NiAuSn4 (space group P4/mmm); PET-OMat-S (machine-learned potential); enthalpy of formation: -0.1 eV per atom
orthorhombic LaLiGe2 (space group Pnma), (001) slab, 21.5 Å film; DFT (PBEsol); DOS within ~0.2 eV of E_F: 0.289 states/eV per atom
triclinic AuAsS4 (space group P-1); r2SCAN meta-GGA (remark: doubtful: it includes the strain energy of another functional's geometry); enthalpy of formation: 0.0 eV per atom
tetragonal AlBAs2 (space group P-4m2); r2SCAN meta-GGA; calculated bandgap: 0.8 eV
Mo3S5Te, neutral vacancy on the Mo sublattice (V_Mo) (next to 5 S and 1 Te) in a sheet, 27-atom cell; HSE06 hybrid DFT (remark: doubtful); work function Φ: 5.0 eV
trigonal Al2Se3 (space group P3m1), ultrathin sheet, 3 layers; rVV10; cleavage energy: 0.5 J m⁻²
Sc2S (space group P63mc), neutral Sc vacancy (site 2 of 2), 24-atom cell, Sc-rich; HSE06 hybrid DFT (remark: doubtful: it includes the strain energy of another functional's geometry); defect formation energy: 2.1 eV
monoclinic WNb3Ta3 (space group Cm); r2SCAN meta-GGA; ρ: 13.48 g/cm³; nearest-neighbor distance averaged over all atoms: 2.814 Å; unit-cell parameter a: 10.37 Å; lattice parameter b: 3.273 Å; cell parameter along the c axis: 7.377 Å; lattice angle β of the conventional cell: 98.39 deg
monoclinic Pb2LiNaS3 (space group Cm); DFT-LDA; electron effective mass m*: 0.34 mₑ
hexagonal GaY6As2 (space group P-62m), (10-10) slab, 6.8 Å film; r2SCAN meta-GGA; work function Φ: 2.9 eV
tetragonal Cu4AgCo (space group P4mm); HISS (remark: doubtful: the run may have ended in a false, metastable or unconverged electronic or spin state); maximum local spin moment: 2.363 Bohr magnetons
rhombohedral NiCa4 (space group R-3m), Co atom occupying a Ni lattice site (Co_Ni), 1 in 7; HSE12s; DOS within ~0.4 eV of E_F: 0.616 states/eV per atom
monoclinic HgCdZnO3 (space group C2/m); r2SCAN meta-GGA; Hill-averaged shear modulus G_H: 27.16 GPa; Young's modulus (Voigt–Reuss–Hill average): 74.37 GPa; max. Γ phonon freq. (computed cell): 629.6 1/cm; Poisson's ratio ν_H in the Hill approximation: 0.369; longitudinal sound speed in the polycrystalline material: 3.834 km s⁻¹; polycrystalline transverse sound velocity: 1.745 km s⁻¹
monoclinic BiScSe3 (space group P21/m), (010) slab, 7.9 Å film; HSE06 hybrid DFT; calculated bandgap: 2.1 eV
monoclinic Al8CaSr3 (space group Cm); rev-vdW-DF2; DOS within ~0.4 eV of E_F: 0.494 states/eV per atom
AlSb, W atom occupying an Al lattice site (W_Al), 1 in 27; r2SCAN meta-GGA; substitution energy: 4.3 eV